Within optB88-vdW, substitutional Re on the Ta site (Re_Ta) in beta-Li3TaO4 (1/4 substitution) (remark: doubtful: it includes the strain energy of another functional's geometry) is found to have a substitution energy of 6.09 eV.
Br substituting for Se (site 2 of 2) in Pb8S3Se4Te [P4/mmm] (1 in 8) was studied in LAK (remark: doubtful: it includes the strain energy of another functional's geometry), where its substitution energy equals 0.14 eV.
Within r2SCAN+rVV10, W substituting for Sn in L12 Ni3Sn [Pm-3m] (1 in 8) (remark: doubtful) is found to have a substitution energy of 0.23 eV.
Within SevenNet-0 (machine-learned potential), Sc substituting for Y (17-fold site) in Y3Ag3Ga8 [C2/m] (1 in 6) is found to have a substitution energy of 0.49 eV.